Computed values

Q: What does HSE06@PBE give for zincblende silicon carbide (+3% shear deformation between [001] and [110])?
A: The calculated E_gap is 2.12 eV.
In the lab, unstrained SiC (β (cubic, diamond-type), F-43m) shows a band gap of 2.2 eV.

Q: What does GW (G₀W₀@PBE) give for wurtzite ZnO (P63mc) (+2% uniaxial strain along [11-20])?
A: The calculated E_gap is 1.74 eV.
Experimentally, unstrained ZnO (wurtzite, P63mc) has a band gap of 3.37 eV.

Task: estimate the DFT-LDA result for HfPtS2Se2 (P2/m).
Answer: calculated E_gap 0.36 eV

Q: What does HSE06@PBE give for Ga3AlAs3Sb (Amm2)?
A: The calculated E_gap is 0.95 eV.

Q: What does PBEsol+D3(BJ) give for CsAgO (I4/mmm) (started as I-4m2)?
A: The calculated E_gap is 1.43 eV.

Task: estimate the HSE06@PBE result for SnGeSSe (Pmc2_1) (under biaxial strain of +2% in the (001) plane, other dimensions fixed).
Answer: calculated E_gap 1.24 eV

Q: What does GGA-PBE give for a sheet of FeSe (+1% biaxial strain in its plane) (remark: doubtful)?
A: The calculated E_gap is 0.00 eV.

Task: estimate the GFN1-xTB (tight binding) result for anatase (titania) (uniaxial strain ∥ [001]: +2.4%).
Answer: calculated E_gap 1.74 eV
When unstrained TiO2 (anatase, I41/amd) is measured, the band gap is 3.3 eV (approximate value).